Calculated properties

PET-MAD-S 1.6+D3(BJ) (machine-learned potential) gives ordered Zr0.5Ti0.5O2 in Pmma (-0.75% uniaxial strain along [010]) an average volume per atom of 12.7 Å³ per atom.

GGA-PBEsol gives YLuO3 in R3c (-0.75% uniaxial strain along [11-20]) an a-axis lattice constant of 5.685 Å, a unit cell dimension c of 14.86 Å, a theoretical density of 7.510 g/cm^3, a mean nearest-neighbour distance of 2.178 Å, a smallest first-neighbour distance of lutetium of 2.166 Å and a maximum distance from Lu to its first-shell neighbors of 2.292 Å.